Computed values

DD-RSH-CAM gives Be incorporated on the Al sublattice in Al7BN8 [Cm, #8] (atomically ordered alloy, substitution at the 4b Wyckoff site, 4 neighbouring N atoms, average site–N distance 1.90 Å) a d_min(Be–N), q = -1 of 1.74 Å and a magnitude of the Be displacement from its lattice site for defect charge -1 of 0.08 Å.